Simulation summary

The V_Si–Cl complex in pentatitanium trisilicide (Ti5Si3) (P6_3/mcm) (Cl with 9 Ti and 2 Si neighbors) was studied in r²SCAN (remark: not checked against measurements), where its binding energy Eb between the vacancy and the Cl interstitial (zero-point vibrations omitted, positive if binding is favourable) equals 0.95 eV and its binding energy Eb between the vacancy and the Cl interstitial (zero-point vibrations included, positive if binding is favourable) equals 0.97 eV. Cl bound to a monovacancy in wolfram (W) (Pm-3n) (lowest-energy W site, Cl coordinated by 8 W) was studied in RPBE on rescaled r²SCAN geometries (remark: not checked against measurements), where its binding energy Eb between the vacancy and the Cl interstitial (zero-point vibrations omitted, positive if binding is favourable) equals 5.25 eV and its energy released when the vacancy captures an interstitial Cl atom (positive if exothermic, with r²SCAN zero-point correction) equals 5.28 eV. Within RPBE on rescaled r²SCAN geometries, the V_C–Cl complex in hafnium(IV) carbide (HfC) (Fm-3m) (Cl adjacent to 6 Hf) (remark: not checked against measurements) is found to have a binding energy Eb between the vacancy and the Cl interstitial (zero-point vibrations omitted, positive if binding is favourable) of 4.82 eV and an energy released when the vacancy captures an interstitial Cl atom (positive if exothermic, with r²SCAN zero-point correction) of 4.82 eV. Within r²SCAN+rVV10 on rescaled r²SCAN geometries, the V_B–Cl complex in hafnium diboride (HfB2) (P6/mmm) (Cl adjacent to 1 B) (remark: not checked against measurements) is found to have a binding energy Eb between the vacancy and the Cl interstitial (zero-point vibrations omitted, positive if binding is favourable) of 6.21 eV and an energy released when the vacancy captures an interstitial Cl atom (positive if exothermic, with r²SCAN zero-point correction) of 6.25 eV.